- S substituting for Ru at the Σ5 (210)[001] symmetric tilt grain boundary in CsCl-type RuAl, substituting on the most open Ru site, one solute atom per 1.19 nm²: r2SCAN (remark: not checked against measurements) segregation energy relative to a substitutional site in bulk RuAl (negative = favorable segregation) -2.09 eV